DFT results

Task: estimate the ωB97M-V//ωB97X-D3(BJ) result for gaseous InMe2(OiPr) (name: isopropoxodimethylindium).
Answer: ΔE for cation relaxation from the neutral equilibrium structure -0.78 eV

Task: estimate the ωB97M-V//ωB97X-D3(BJ) result for gaseous MgBr(OH) (name: bromo(hydroxo)magnesium).
Answer: ΔE for cation relaxation from the neutral equilibrium structure -0.38 eV and anion energy change on optimisation from the neutral molecule's geometry -0.44 eV

Task: estimate the ωB97M-V//ωB97X-D3(BJ) result for gaseous HfCp(NH2)2 (name: diamido(cyclopentadienyl)hafnium).
Answer: ΔE for cation relaxation from the neutral equilibrium structure -0.32 eV

Task: estimate the ωB97M-V//ωB97X-D3(BJ) result for gaseous Ni(CO)2 (name: dicarbonylnickel).
Answer: ΔE for cation relaxation from the neutral equilibrium structure -0.50 eV and anion energy change on optimisation from the neutral molecule's geometry -0.17 eV

Q: What does ωB97M-V//ωB97X-D3(BJ) give for gaseous ZrCl2I (name: dichloroiodozirconium)?
A: The ΔE for cation relaxation from the neutral equilibrium structure is -0.17 eV.

Task: estimate the ωB97M-V//ωB97X-D3(BJ) result for gaseous InCl2(OtBu) (name: (tert-butoxo)dichloroindium) (remark: the ion is at best metastable).
Answer: ΔE for cation relaxation from the neutral equilibrium structure -0.81 eV

Task: estimate the ωB97M-V//ωB97X-D3(BJ) result for gaseous BH2(CF3) (name: (trifluoromethyl)borane).
Answer: ΔE for cation relaxation from the neutral equilibrium structure -1.30 eV and anion energy change on optimisation from the neutral molecule's geometry -0.21 eV

Q: What does ωB97M-V//ωB97X-D3(BJ) give for gaseous AlF(OH)2 (name: fluorodihydroxoaluminium)?
A: The ΔE for cation relaxation from the neutral equilibrium structure is -0.79 eV.